Simulation summary

According to PBEsol, the hcp Ru(0001) / 12.3 H atoms per nm² / hcp Ru(0001) junction (listed from the bottom up, close-packed rows parallel) (remark: the same calculation in r2SCAN missed its lab check; an idealized interface) has a work of separation along the weakest cleavage plane of 4.24 J/m².
At the RPBE level, hcp-Re symmetric tilt GB, GB plane (10-12), tilt axis [1-210] (remark: not checked against measurements) shows a work of separation of 5.63 J/m².
At the PBEsol level, the Σ9 (221)[1-10] symmetric tilt grain boundary in rock-salt TiN (remark: not checked against measurements) shows a work of separation of 3.30 J/m².
According to HSE06, the Σ13 (510)[001] symmetric tilt grain boundary in rock-salt MgO (remark: not checked against measurements) has a work of separation of 0.97 J/m².
According to RPBE, the Σ19 CSL symmetric tilt boundary on (532) with misorientation axis [-111] in body-centred cubic Fe (remark: not checked against measurements; may depend on the cell's size) has a work of separation of 3.44 J/m².
According to RPBE, the Σ3 (110) twist grain boundary in rock-salt TaC (remark: not checked against measurements) has a work of separation of 2.93 J/m².
According to PBEsol, the HfN (B1) Σ17[001](410) STGB (remark: not checked against measurements) has a work of separation of 1.92 J/m².
According to PBEsol, the Σ73 (981)[-111] symmetric tilt grain boundary in fcc Ir (remark: not checked against measurements; a lower structure may exist) has a work of separation of 5.11 J/m².